Calculated properties

We ran PBE0-D3(BJ)//ωB97X-D3(BJ) on the gas-phase dissociative electron attachment e⁻ + AlBr3(PMe3) → AlBr3⁻ + PMe3 (remark: not checked against measurements) and found that its thermodynamic threshold energy at 0 K is 0.11 eV. When dissociative ionization of gaseous SbO(OH) into Sb(OH) + O⁺ + 2 e⁻ by electron impact is calculated with r²SCAN-D4//ωB97X-D3(BJ) (remark: not checked against measurements), the thermodynamic threshold energy at 0 K is 18.53 eV. We ran r²SCAN-D4//ωB97X-D3(BJ) on the gas-phase dissociative electron attachment e⁻ + Si(iBu)Cl2 → Si(iBu)Cl⁻ + Cl (remark: not checked against measurements) and found that its thermodynamic threshold energy at 0 K is 2.59 eV. We ran r²SCAN-D4//ωB97X-D3(BJ) on the gas-phase dissociative ionization e⁻ + Fe(CO)4(SMe2) → Fe(CO)4 + Me2S⁺ + 2 e⁻ (remark: not checked against measurements; the double hybrid and the other functionals disagree; a ground state's spin is unsure) and found that its thermodynamic threshold energy at 0 K is 9.81 eV. When the gas-phase dissociative ionization e⁻ + HfCp(OH) → Hf(OH) + Cp⁺ + 2 e⁻ is calculated with r²SCAN-D4//ωB97X-D3(BJ) (remark: not checked against measurements), the thermodynamic threshold energy at 0 K is 12.54 eV. We ran CCSD(T)//ωB97X-D3(BJ) on the gas-phase dissociative ionization e⁻ + CNMe → CN⁺ + CH3 + 2 e⁻ (parent molecule: methyl isocyanide) and found that its thermodynamic threshold energy at 0 K is 18.15 eV. When the gas-phase dissociative ionization e⁻ + HfCp2(OH) → HfCp(OH) + Cp⁺ + 2 e⁻ is calculated with B2GP-PLYP-D3(BJ)//ωB97X-D3(BJ) (remark: not checked against measurements), the thermodynamic threshold energy at 0 K is 12.73 eV. We ran ωB97M-V//ωB97X-D3(BJ) on the gas-phase dissociative electron attachment e⁻ + Zn(nPr) → Zn + nPr⁻ (remark: not checked against measurements) and found that its thermodynamic threshold energy at 0 K is 0.53 eV. We ran PBE0-D3(BJ)//ωB97X-D3(BJ) on Cl⁻ production by DEA to gas-phase BCl₃(AsH₃) with BCl₂(AsH₃) as the neutral fragment (remark: not checked against measurements) and found that its thermodynamic threshold energy at 0 K is 0.99 eV. We ran r²SCAN-D4//ωB97X-D3(BJ) on the gas-phase dissociative ionization e⁻ + Si2H5Cl → Si2H5 + Cl⁺ + 2 e⁻ (parent molecule: chlorodisilane) (remark: not checked against measurements) and found that its thermodynamic threshold energy at 0 K is 17.42 eV. When the gas-phase dissociative electron attachment e⁻ + Cu(acac)(NH3) → Cu(NH3)⁻ + acac (acac: acetylacetonato) is calculated with ωB97M-V//ωB97X-D3(BJ) (remark: not checked against measurements), the thermodynamic threshold energy at 0 K is 3.80 eV. We ran r²SCAN-D4//ωB97X-D3(BJ) on the gas-phase dissociative electron attachment e⁻ + NO2 → NO⁻ + O (remark: not checked against measurements) and found that its thermodynamic threshold energy at 0 K is 3.31 eV.